rev-vdW-DF2 predicts that the CH2C(O)O* + O* → CHC(O)O* + OH* step on the (100) surface of Rh has a r(C···H) of the scissile bond in the transition structure of 1.50 Å, a forming H-O bond distance at the TS of 1.16 Å, an absolute value of the transition-state imaginary frequency, frozen slab of 1214 cm⁻¹, a q_Bader(ads) at the TS of -1.36 e and a ΔZPE‡ (forward) of -0.15 eV.
rev-vdW-DF2 gives the reaction CH2CCH2* → CH2CCH* + H* on Pt(111) a r(C···H) of the scissile bond in the transition structure of 1.51 Å, an absolute value of the transition-state imaginary frequency, frozen slab of 839 cm⁻¹, a q_Bader(ads) at the TS of -0.01 e and a ΔZPE‡ (forward) of -0.15 eV.
rev-vdW-DF2 gives the reaction Ni(dmap)2* → Ni(CH3N(CH3)CH2C(CH3)O)(dmap)* + H* on Al/Ni-terminated NiAl(110) precovered with 4.9 C2H5 per nm² (1.64 nm² cell, dmap: 1-dimethylamino-2-propoxide) (remark: the barrier may be too high, as the path starts above the reactants' lowest state) a r(C···H) of the scissile bond in the transition structure of 1.95 Å, an absolute value of the transition-state imaginary frequency, frozen slab of 162 cm⁻¹, a q_Bader(ads) at the TS of 0.26 e and a ΔZPE‡ (forward) of -0.19 eV.
rev-vdW-DF2 gives Ir(cycloocta-1,5-diene)(C5H5)_ads + O_ads → Ir(cyclo[CCH2CH2CHCHCH2CH2CH])(C5H5)_ads + OH_ads on the (100) facet of iridium (cod: 1,5-cyclooctadiene) (remark: a lower path, on which other bonds change too, may exist; a much lower path may exist) a r(C···H) of the scissile bond in the transition structure of 1.28 Å, a forming H-O bond distance at the TS of 1.35 Å, an absolute value of the transition-state imaginary frequency, frozen slab of 982 cm⁻¹, a q_Bader(ads) at the TS of -0.29 e and a ΔZPE‡ (forward) of -0.14 eV.
rev-vdW-DF2 gives the reaction Ni(CH2CHCH2)(Cp)* → Ni(cyclo[CCHCHCHCH])(CH2CHCH2)* + H* on Ni/Si-terminated NiSi(111) precovered with 2.6 Si per nm² (supercell area of 1.16 nm²) a r(C···H) of the scissile bond in the transition structure of 1.52 Å, an absolute value of the transition-state imaginary frequency, frozen slab of 1438 cm⁻¹, a q_Bader(ads) at the TS of -1.31 e and a ΔZPE‡ (forward) of -0.17 eV.
rev-vdW-DF2 gives the dissociation of adsorbed HCOOH into adsorbed COOH and H on PF3-precovered Ru(0001) (2.9 PF3 per nm²) (supercell area of 1.02 nm²) a r(C···H) of the scissile bond in the transition structure of 1.39 Å, an absolute value of the transition-state imaginary frequency, frozen slab of 464 cm⁻¹, a q_Bader(ads) at the TS of -0.47 e and a ΔZPE‡ (forward) of -0.14 eV.
rev-vdW-DF2 predicts that the dissociation of adsorbed HCOOH into adsorbed COOH and H on CH2CHCH2-precovered Mo(321) (2.7 CH2CHCH2 per nm²) (supercell area of 1.11 nm²) (remark: the barrier may be too high, as the path starts above the reactants' lowest state) has a r(C···H) of the scissile bond in the transition structure of 1.42 Å, an absolute value of the transition-state imaginary frequency, frozen slab of 530 cm⁻¹, a q_Bader(ads) at the TS of -0.95 e and a ΔZPE‡ (forward) of -0.09 eV.